Simulation summary

HSE06+D3(BJ) run on AsOF [Pna2_1], +3% [001] uniaxial strain finished: lowest Γ-point phonon frequency excluding acoustic modes (imaginary reported as negative) = 49.47 cm-1
DFT-r2SCAN run on BePb3S4 [C2/m] finished: lowest Γ-point phonon frequency excluding acoustic modes (imaginary reported as negative) = 27.80 cm-1, one-third of the trace of the high-frequency dielectric tensor = 8.130, direction-averaged n(0) = 2.851
DFT-r2SCAN run on rock-salt titanium nitride [Fm-3m], -2% isotropic strain within the (111) plane finished: lowest Γ-point phonon frequency excluding acoustic modes (imaginary reported as negative) = 543.4 cm-1
SevenNet-l3i5 (machine-learned potential) run on Na2H2SSe [Pm] (remark: doubtful: it relaxed to a cell whose proportions differ from the given one's by over 8%) finished: lowest Γ-point phonon frequency excluding acoustic modes (imaginary reported as negative) = 73.96 cm-1
PET-OMat-S (machine-learned potential) run on rhombohedral double perovskite La2MnNiO6 finished: lowest Γ-point phonon frequency excluding acoustic modes (imaginary reported as negative) = 60.24 cm-1
PET-OMat-S (machine-learned potential) run on Ga7PAs5Sb [R3m] finished: lowest Γ-point phonon frequency excluding acoustic modes (imaginary reported as negative) = 31.15 cm-1, lattice thermal conductivity (κ_xx + κ_yy + κ_zz)/3 at 300 K = 15.08 W m-1 K-1, κ_lat ⊥ c at 300 K = 17.14 W m-1 K-1, κ_ph ∥ c at 300 K = 10.98 W m-1 K-1, isotopically pure lattice thermal conductivity κ_pure at 300 K, averaged over x, y and z = 15.32 W m-1 K-1
DFT-r2SCAN run on Li7TaO6 [R3] finished: lowest Γ-point phonon frequency excluding acoustic modes (imaginary reported as negative) = 188.4 cm-1, one-third of the trace of the high-frequency dielectric tensor = 3.236, direction-averaged n(0) = 1.799, birefringence (n_e − n_o) = 0.039
PET-OMAD-S+D3(BJ) (machine-learned potential) run on Al6P2As3Sb [P-4m2] finished: lowest Γ-point phonon frequency excluding acoustic modes (imaginary reported as negative) = 53.31 cm-1
MACE-MPA-0 (machine-learned potential) run on wurtzite indium phosphide, -2.4% [11-20] uniaxial strain, lateral dimensions fixed finished: lowest Γ-point phonon frequency excluding acoustic modes (imaginary reported as negative) = 57.35 cm-1
DFT-r2SCAN run on Rb2Zn2OSe2 [C2/m], -2% uniaxial strain along [100] finished: lowest Γ-point phonon frequency excluding acoustic modes (imaginary reported as negative) = 69.50 cm-1, one-third of the trace of the high-frequency dielectric tensor = 4.362, direction-averaged n(0) = 2.088
PET-MAD-S 1.6 (machine-learned potential) run on RbNaMg2P2 [P4mm] finished: lowest Γ-point phonon frequency excluding acoustic modes (imaginary reported as negative) = 84.37 cm-1
DFT-r2SCAN run on Cs2NaInI4 [P2/m] finished: lowest Γ-point phonon frequency excluding acoustic modes (imaginary reported as negative) = 18.91 cm-1, one-third of the trace of the high-frequency dielectric tensor = 3.395, direction-averaged n(0) = 1.843
PET-OMat-S (machine-learned potential) run on TiIrRuAl6 [P4mm] finished: lowest Γ-point phonon frequency excluding acoustic modes (imaginary reported as negative) = 88.29 cm-1
DFT-HSE06 run on RuCuZn2 [P4/mmm] finished: lowest Γ-point phonon frequency excluding acoustic modes (imaginary reported as negative) = 119.3 cm-1
DFT-PBEsol run on TiAu2Ga [P63/mmc] finished: lowest Γ-point phonon frequency excluding acoustic modes (imaginary reported as negative) = 44.96 cm-1
DFT-r2SCAN run on Sn4As7N [R3] finished: lowest Γ-point phonon frequency excluding acoustic modes (imaginary reported as negative) = 12.48 cm-1
DFT-r2SCAN run on NbWSi [Pnma] finished: lowest Γ-point phonon frequency excluding acoustic modes (imaginary reported as negative) = 97.94 cm-1
DFT-HSE06 run on EuNiZnAl2 [I4mm] finished: lowest Γ-point phonon frequency excluding acoustic modes (imaginary reported as negative) = 101.8 cm-1
PET-MAD-S 1.6+D3(BJ) (machine-learned potential) run on Cs4SiGeS6 [Cm], at a pressure of 4 GPa finished: lowest Γ-point phonon frequency excluding acoustic modes (imaginary reported as negative) = 15.61 cm-1
DFT-PBEsol run on Mn2Bi [P4/nmm] (remark: not the ground state) finished: lowest Γ-point phonon frequency excluding acoustic modes (imaginary reported as negative) = 72.36 cm-1
optB88-vdW run on SrO2 [Immm] finished: lowest Γ-point phonon frequency excluding acoustic modes (imaginary reported as negative) = 189.5 cm-1
r2SCAN+rVV10 run on Pd2S2IBr3 [Pm] finished: lowest Γ-point phonon frequency excluding acoustic modes (imaginary reported as negative) = -98.28 cm-1
DFT-HSE06 run on ordered ZnS0.75Se0.25 [I4/mmm] finished: lowest Γ-point phonon frequency excluding acoustic modes (imaginary reported as negative) = -41.56 cm-1
DFT-PBEsol run on MgHg4S3Te2 [I-4m2] finished: lowest Γ-point phonon frequency excluding acoustic modes (imaginary reported as negative) = 19.51 cm-1, lattice thermal conductivity (κ_xx + κ_yy + κ_zz)/3 at 300 K = 0.586 W m-1 K-1, κ_lat ⊥ c at 300 K = 0.667 W m-1 K-1, isotopically pure lattice thermal conductivity κ_pure at 300 K, averaged over x, y and z = 0.587 W m-1 K-1